Simulation summary

Task: estimate the r2SCAN+U result for Bi2NiZrO6 (space group P2_1/c).
Answer: elastic constant (C11) 240 GPa, elastic constant (C12) 114 GPa, elastic constant (C13) 116 GPa, elastic constant (C22) 231 GPa, elastic constant (C23) 120 GPa and elastic constant (C33) 233 GPa

Q: What does r²SCAN give for La2ScIr4Si3 (space group P-4m2)?
A: The states at the Fermi level is 0.47 per eV per atom.

Q: What does r2SCAN+rVV10 shifted to the HSE06 gap give for C13H13NOS (space group P2_1)?
A: The refractive index at 589 nm (at 10° from c) is 1.72, the refractive index at 589 nm (along b) is 1.95 and the refractive index at 589 nm (nearly perpendicular to the bc plane) is 2.00.

Task: estimate the r²SCAN result for BaMg9Al3 (space group C2/m).
Answer: elastic constant (C11) 77.8 GPa, elastic constant (C12) 23.9 GPa, elastic constant (C13) 23.2 GPa, elastic constant (C22) 81.2 GPa, elastic constant (C23) 22.8 GPa and elastic constant (C33) 85.0 GPa

Q: What does r2SCAN+rVV10 give for Pa2SeBr8 (space group C2/m)?
A: The hole density of states mass is 2.9 m_e, the effective density of valence states at 300 K is 1.3e+20 per cm³ and the distance to the next valence band is 0.35 eV.

Task: estimate the r2SCAN+rVV10 result for Sr3AlAs3 (space group Pnma).
Answer: distance to the next valence band 0.03 eV

Task: estimate the r²SCAN result for NbVIr2Ge2 (space group Pm).
Answer: elastic constant (C44) 94.2 GPa, elastic constant (C55) 94.9 GPa, elastic constant (C66) 58.2 GPa, elastic constant (C15) 0.2 GPa, elastic constant (C25) 0.0 GPa and elastic constant (C35) -0.2 GPa

Q: What does r²SCAN give for Li8Bi2Po (space group Immm)?
A: The hole mass (along a) is 0.17 m_e, the hole mass (along b) is 0.63 m_e and the hole mass (along c) is 23 m_e.